First-principles data

Calculations on an O atom (bonded to 2 In and 1 Ga at 1.86 to 2.12 Å) in amorphous InGaZnO_x (In/Ga/Zn molar ratio 3/2/1) (no defects, quench #3) with LAK on r2SCAN geometries (remark: such values missed their lab check; a learned potential made the glass) yield a ¹⁷O quadrupole coupling C_Q (eQV_zz/h) of 5.65 MHz. With LAK on r2SCAN geometries, we obtain for an O atom (bonded to 3 Ga; 3.46 Å from the defect) at interstitial H (charge +1; as a hydroxyl; nearest metals Ga at 2.4 Å, Ga at 2.5 Å, Ga at 3.0 Å, Ga at 3.1 Å and Ga at 3.2 Å) in glassy Ga$_{2}$O$_{3}$ (remark: such values missed their lab check; a learned potential made the glass) a ¹⁷O quadrupole coupling C_Q (eQV_zz/h) of 4.58 MHz. With DFT (r2SCAN), we obtain for an O atom (bonded to 4 In; 2.98 Å from the defect) at an O vacancy (charge 0; the missing O was bonded to 3 In; nearest metals In at 1.6 Å, In at 1.8 Å, In at 2.3 Å, Ga at 3.6 Å and In at 3.8 Å) in amorphous ternary oxide containing indium and gallium in a mole ratio of 3 to 1 (remark: such values missed their lab check; a learned potential made the glass) a ¹⁷O quadrupole coupling C_Q (eQV_zz/h) of 0.89 MHz and a η (EFG) of 0.35. Calculations on an O atom (bonded to 1 In and 2 Ga; 3.42 Å from the defect) at interstitial H (charge -1; as H on metal; nearest metals In at 1.8 Å, Ga at 2.3 Å, Ga at 2.5 Å, In at 3.0 Å and In at 3.1 Å) in amorphous ternary oxide containing indium and gallium in a mole ratio of 1 to 2 with DFT (r2SCAN) (remark: such values missed their lab check; a learned potential made the glass; usually not the lowest form at this charge) yield a ¹⁷O quadrupole coupling C_Q (eQV_zz/h) of 5.90 MHz and a η (EFG) of 0.36. Calculations on an O atom (bonded to 2 In and 2 Zn; 2.54 Å from the defect) at an O vacancy (charge +2; the missing O was bonded to 2 In and 2 Zn; nearest metals Zn at 1.9 Å, In at 1.9 Å, Zn at 2.0 Å, In at 2.5 Å and Zn at 3.0 Å) in amorphous ternary oxide containing indium and zinc in a mole ratio of 1 to 2 with DFT (r2SCAN) (remark: such values missed their lab check; a learned potential made the glass; the sign means little, as η is near 1) yield a ¹⁷O quadrupole coupling C_Q (eQV_zz/h) of 2.08 MHz and a η (EFG) of 0.97. With DFT (r2SCAN), we obtain for an O atom (bonded to 3 In and 1 Zn; 3.40 Å from the defect) at an O vacancy (charge +2; the missing O was bonded to 2 In and 2 Zn; nearest metals Zn at 1.8 Å, Zn at 2.0 Å, In at 2.4 Å, In at 2.4 Å and Ga at 3.1 Å) in amorphous InGaZnO_x (In/Ga/Zn molar ratio 5/1/3) (remark: such values missed their lab check; a learned potential made the glass; includes a lasting rearrangement of the glass) a ¹⁷O quadrupole coupling C_Q (eQV_zz/h) of 3.04 MHz and a η (EFG) of 0.33. With LAK on r2SCAN geometries, we obtain for an O atom (of a hydroxyl; neighbours Ga at 2.00 Å (which has 5 O), In at 2.17 Å (6 O), In at 2.43 Å (5 O); H at 0.981 Å; 0.98 Å from the defect) at an O vacancy holding two H (charge +2; as one H on metal and a hydroxyl; the missing O was bonded to 3 Ga; nearest metals Ga at 1.9 Å, Ga at 2.2 Å, Ga at 2.3 Å, In at 3.5 Å and Ga at 3.7 Å) in amorphous In-Ga oxide (In:Ga = 1:5) (remark: such values missed their lab check; a learned potential made the glass) a ¹⁷O quadrupole coupling C_Q (eQV_zz/h) of 5.24 MHz and a η (EFG) of 0.87. With LAK on r2SCAN geometries, we obtain for an O atom (bonded to 3 In and 1 Zn at 2.04 to 2.27 Å) in amorphous InGaZnO_x (In/Ga/Zn molar ratio 4/1/1) (no defects, quench #7) (remark: such values missed their lab check; a learned potential made the glass) a ¹⁷O quadrupole coupling C_Q (eQV_zz/h) of 1.83 MHz. Calculations on an O atom (bonded to 1 In, 1 Ga and 2 Zn; 2.59 Å from the defect) at an O vacancy with one H 2.4 Å away (charge -1; as H on metal; the missing O was bonded to 1 In, 1 Ga and 2 Zn; the metals nearest to the vacant site are Zn at 1.5 Å, Zn at 1.6 Å, In at 2.0 Å, Ga at 3.0 Å and Ga at 3.6 Å) in amorphous InGaZnO_x (In/Ga/Zn molar ratio 1/1/2) with LAK on r2SCAN geometries (remark: such values missed their lab check; a learned potential made the glass; it may ionize in a larger cell; metals trap two of the electrons, and in HSE06 such forms are almost never as stable as charge +1; includes a lasting rearrangement of the glass) yield a ¹⁷O quadrupole coupling C_Q (eQV_zz/h) of 2.34 MHz. Calculations on an O atom (bonded to 4 Zn at 1.96 to 2.04 Å) (the higher in coupling of 2 such) in amorphous ternary oxide containing indium and zinc in a mole ratio of 1 to 5 (no defects, quench #5) with r2SCAN with semicore states (remark: such values missed their lab check; a learned potential made the glass) yield a ¹⁷O quadrupole coupling C_Q (eQV_zz/h) of -2.53 MHz. Calculations on an O atom (bonded to 1 In, 1 Ga and 1 Zn; 3.22 Å from the defect) at an O vacancy holding one H (charge +1; as H on metal; the missing O was bonded to 1 In and 3 Zn; nearest metals Zn at 1.8 Å, Zn at 1.8 Å, Zn at 2.0 Å, In at 2.4 Å and Ga at 3.6 Å) in amorphous InGaZnO_x (In/Ga/Zn molar ratio 1/1/4) with HSE06 on r2SCAN geometries (remark: such values missed their lab check; a learned potential made the glass) yield a ¹⁷O quadrupole coupling C_Q (eQV_zz/h) of 3.72 MHz. Calculations on an O atom (bonded to 1 In and 3 Zn; 3.51 Å from the defect) at an O vacancy (charge +2; the missing O was bonded to 4 Zn; nearest metals Zn at 1.9 Å, Zn at 2.1 Å, Zn at 2.4 Å, Zn at 2.9 Å and Zn at 2.9 Å) in amorphous ternary oxide containing indium and zinc in a mole ratio of 1 to 3 with DFT (r2SCAN) (remark: such values missed their lab check; a learned potential made the glass) yield a ¹⁷O quadrupole coupling C_Q (eQV_zz/h) of -2.44 MHz and a η (EFG) of 0.55. Calculations on an O atom (bonded to 4 Zn; 2.49 Å from the defect) at an O vacancy holding one H (charge -1; as H on metal; the missing O was bonded to 1 Ga and 2 Zn; nearest metals Ga at 1.5 Å, Zn at 1.5 Å, Zn at 1.9 Å, Zn at 3.1 Å and Zn at 3.2 Å) in amorphous ternary oxide containing gallium and zinc in a mole ratio of 1 to 5 with LAK on r2SCAN geometries (remark: such values missed their lab check; a learned potential made the glass; it may ionize in a larger cell; metals trap two of the electrons, and in HSE06 such forms are almost never as stable as charge +1) yield a ¹⁷O quadrupole coupling C_Q (eQV_zz/h) of 2.20 MHz. With DFT (r2SCAN), we obtain for an O atom (bonded to 4 Zn; 2.95 Å from the defect) at an O vacancy (charge 0; the missing O was bonded to 2 Ga and 2 Zn; nearest metals Ga at 1.2 Å, Ga at 1.6 Å, Zn at 2.4 Å, Zn at 2.4 Å and Zn at 3.4 Å) in amorphous ternary oxide containing gallium and zinc in a mole ratio of 1 to 1 (remark: such values missed their lab check; a learned potential made the glass) a ¹⁷O quadrupole coupling C_Q (eQV_zz/h) of 2.67 MHz and a η (EFG) of 0.88. Calculations on an O atom (neighbours Ga at 1.82 Å (which has 4 O), Zn at 1.95 Å (4 O), Ga at 2.01 Å (4 O); 2.88 Å from the defect) at an O vacancy (charge 0; the missing O was bonded to 3 Ga; nearest metals Ga at 1.5 Å, Ga at 1.5 Å, Ga at 2.0 Å, Ga at 3.2 Å and Zn at 3.3 Å) in amorphous ternary oxide containing gallium and zinc in a mole ratio of 5 to 1 with HSE06 on r2SCAN geometries (remark: such values missed their lab check; a learned potential made the glass) yield a ¹⁷O quadrupole coupling C_Q (eQV_zz/h) of 4.96 MHz and a η (EFG) of 0.52. With DFT (r2SCAN), we obtain for an O atom (bonded to 3 Ga; 2.84 Å from the defect) at an O vacancy (charge +2; the missing O was bonded to 2 Ga and 1 Zn; nearest metals Zn at 1.9 Å, Ga at 2.5 Å, Ga at 2.8 Å, Ga at 2.8 Å and Ga at 3.2 Å) in amorphous Ga-Zn oxide (Ga:Zn = 2:1) (remark: such values missed their lab check; a learned potential made the glass) a ¹⁷O quadrupole coupling C_Q (eQV_zz/h) of 6.14 MHz and a η (EFG) of 0.31. With LAK on r2SCAN geometries, we obtain for an O atom (bonded to 1 Ga and 3 Zn; 3.34 Å from the defect) at interstitial H (charge -1; as a hydroxyl; nearest metals Zn at 2.2 Å, Zn at 2.4 Å, Zn at 2.4 Å, Zn at 2.5 Å and Zn at 2.6 Å) in amorphous ternary oxide containing gallium and zinc in a mole ratio of 1 to 2 (remark: such values missed their lab check; a learned potential made the glass; metals trap two of the electrons, and in HSE06 such forms are almost never as stable as charge +1; includes a lasting rearrangement of the glass) a ¹⁷O quadrupole coupling C_Q (eQV_zz/h) of -2.38 MHz. Calculations on an O atom (bonded to 1 In and 2 Ga; to 2 In and 2 Ga without the defect; 3.69 Å from the defect) at interstitial H (charge -1; as H on metal; nearest metals In at 1.8 Å, In at 2.2 Å, Ga at 2.7 Å, Zn at 2.8 Å and Ga at 2.9 Å) in amorphous InGaZnO_x (In/Ga/Zn molar ratio 2/1/2) with DFT (r2SCAN) (remark: such values missed their lab check; a learned potential made the glass; usually not the lowest form at this charge) yield a ¹⁷O quadrupole coupling C_Q (eQV_zz/h) of 5.35 MHz and a η (EFG) of 0.50. Calculations on an O atom (bonded to 3 In and 1 Ga; 3.65 Å from the defect) at interstitial H (charge +1; as a hydroxyl; nearest metals Zn at 2.2 Å, In at 2.4 Å, In at 2.6 Å, Ga at 2.6 Å and In at 2.9 Å) in amorphous InGaZnO_x (In/Ga/Zn molar ratio 3/1/1) with DFT (r2SCAN) (remark: such values missed their lab check; a learned potential made the glass) yield a ¹⁷O quadrupole coupling C_Q (eQV_zz/h) of -3.43 MHz and a η (EFG) of 0.84. With LAK on r2SCAN geometries, we obtain for an O atom (bonded to 3 In and 1 Zn at 1.89 to 2.25 Å) in amorphous InGaZnO_x (In/Ga/Zn molar ratio 10/1/1) (no defects, quench #6) (remark: such values missed their lab check; a learned potential made the glass) a ¹⁷O quadrupole coupling C_Q (eQV_zz/h) of -1.27 MHz. Calculations on an O atom (bonded to 1 In and 2 Ga; 3.49 Å from the defect) (the higher in coupling of 2 such) at interstitial H (charge -1; as a hydroxyl; nearest metals Ga at 2.3 Å, Ga at 2.5 Å, Ga at 2.5 Å, Ga at 2.9 Å and In at 3.3 Å) in amorphous InGaZnO_x (In/Ga/Zn molar ratio 1/4/1) with HSE06 on r2SCAN geometries (remark: such values missed their lab check; a learned potential made the glass; metals trap two of the electrons, and in HSE06 such forms are almost never as stable as charge +1; includes a lasting rearrangement of the glass) yield a ¹⁷O quadrupole coupling C_Q (eQV_zz/h) of 5.46 MHz. Calculations on an O atom (bonded to 2 Ga and 1 Zn; 3.96 Å from the defect) at an O vacancy holding one H (charge +1; as H on metal; the missing O was bonded to 1 In and 2 Ga; nearest metals Ga at 1.6 Å, In at 2.5 Å, Ga at 2.8 Å, Ga at 2.8 Å and In at 3.2 Å) in amorphous In-Ga-Zn oxide (In:Ga:Zn = 2:3:1) with DFT (r2SCAN) (remark: such values missed their lab check; a learned potential made the glass; includes a lasting rearrangement of the glass) yield a ¹⁷O quadrupole coupling C_Q (eQV_zz/h) of 6.06 MHz and a η (EFG) of 0.87. With LAK on r2SCAN geometries, we obtain for an O atom (bonded to 2 In and 2 Zn at 1.94 to 2.27 Å) in amorphous ternary oxide containing indium and zinc in a mole ratio of 1 to 1 (no defects, quench #5) (remark: such values missed their lab check; a learned potential made the glass; the sign means little, as η is near 1) a ¹⁷O quadrupole coupling C_Q (eQV_zz/h) of -0.84 MHz. With LAK on r2SCAN geometries, we obtain for an O atom (bonded to 2 In and 1 Ga; 2.61 Å from the defect) at an O vacancy with one H 2.4 Å away (charge -1; as H on metal; the missing O was bonded to 1 In and 2 Ga; the metals nearest to the vacant site are Ga at 1.3 Å, In at 1.9 Å, Ga at 2.2 Å, Ga at 3.6 Å and In at 3.6 Å) in amorphous In-Ga oxide (In:Ga = 1:1) (remark: such values missed their lab check; a learned potential made the glass; metals trap two of the electrons, and in HSE06 such forms are almost never as stable as charge +1) a ¹⁷O quadrupole coupling C_Q (eQV_zz/h) of 3.38 MHz. With HSE06 on r2SCAN geometries, we obtain for an O atom (bonded to 4 In; 3.21 Å from the defect) at an O vacancy holding one H (charge +1; as H on metal; the missing O was bonded to 4 In; nearest metals In at 2.3 Å, In at 2.4 Å, In at 2.5 Å, In at 2.6 Å and In at 3.5 Å) in amorphous In2O3 (remark: such values missed their lab check; a learned potential made the glass) a ¹⁷O quadrupole coupling C_Q (eQV_zz/h) of 2.31 MHz. With HSE06 on r2SCAN geometries, we obtain for an O atom (bonded to 2 In and 1 Ga; 2.80 Å from the defect) at an O vacancy (charge 0; the missing O was bonded to 2 In and 2 Ga; nearest metals Ga at 1.6 Å, In at 2.1 Å, Ga at 2.2 Å, In at 2.4 Å and Ga at 3.4 Å) in amorphous In-Ga oxide (In:Ga = 2:1) (remark: such values missed their lab check; a learned potential made the glass; the structure isn't a minimum in HSE06) a ¹⁷O quadrupole coupling C_Q (eQV_zz/h) of 5.64 MHz. Calculations on an O atom (bonded to 3 In and 1 Zn; 2.51 Å from the defect) at an O vacancy holding one H (charge -1; as H on metal; the missing O was bonded to 1 In, 1 Ga and 2 Zn; nearest metals Zn at 1.6 Å, Ga at 1.7 Å, Zn at 2.0 Å, In at 2.6 Å and Zn at 3.2 Å) in amorphous InGaZnO_x (In/Ga/Zn molar ratio 4/2/3) with HSE06 on r2SCAN geometries (remark: such values missed their lab check; a learned potential made the glass; it may ionize in a larger cell; metals trap two of the electrons, and in HSE06 such forms are almost never as stable as charge +1) yield a ¹⁷O quadrupole coupling C_Q (eQV_zz/h) of 2.03 MHz. With r2SCAN with semicore states, we obtain for an O atom (bonded to 1 In, 1 Ga and 1 Zn at 1.81 to 2.06 Å) in amorphous In-Ga-Zn oxide (In:Ga:Zn = 1:2:1) (defect-free, quenched sample 6) (remark: such values missed their lab check; a learned potential made the glass; the sign means little, as η is near 1) a ¹⁷O quadrupole coupling C_Q (eQV_zz/h) of -4.91 MHz. With HSE06 on r2SCAN geometries, we obtain for an O atom (bonded to 2 In and 1 Zn; 2.95 Å from the defect) at an O vacancy (charge +2; the missing O was bonded to 2 In and 1 Zn; nearest metals Zn at 2.3 Å, In at 2.3 Å, In at 2.8 Å, In at 3.1 Å and In at 3.2 Å) in amorphous InGaZnO_x (In/Ga/Zn molar ratio 2/1/3) (remark: such values missed their lab check; a learned potential made the glass) a ¹⁷O quadrupole coupling C_Q (eQV_zz/h) of 4.59 MHz. With HSE06 on r2SCAN geometries, we obtain for an O atom (bonded to 2 In and 2 Ga; 2.73 Å from the defect) at an O vacancy holding one H (charge -1; as H on metal; the missing O was bonded to 3 Ga; nearest metals Ga at 1.7 Å, Ga at 2.0 Å, Ga at 2.2 Å, Ga at 3.0 Å and Zn at 3.3 Å) in amorphous InGaZnO4 (cooled at 3 K/ps) (remark: such values missed their lab check; a learned potential made the glass; metals trap two of the electrons, and in HSE06 such forms are almost never as stable as charge +1) a ¹⁷O quadrupole coupling C_Q (eQV_zz/h) of 4.60 MHz. With HSE06 on r2SCAN geometries, we obtain for an O atom (of a hydroxyl; neighbours Ga at 1.95 Å (which has 4 O), Zn at 2.00 Å (5 O), Zn at 2.22 Å (4 O); H at 1.003 Å; 1.0 Å from the defect) at interstitial H (charge +1; as a hydroxyl; nearest metals Ga at 2.3 Å, Zn at 2.4 Å, Zn at 2.5 Å, Zn at 2.7 Å and Ga at 2.9 Å) in amorphous In-Ga-Zn oxide (In:Ga:Zn = 1:3:2) (remark: such values missed their lab check; a learned potential made the glass; includes a lasting rearrangement of the glass; the sign means little, as η is near 1) a ¹⁷O quadrupole coupling C_Q (eQV_zz/h) of -3.52 MHz and a η (EFG) of 0.90.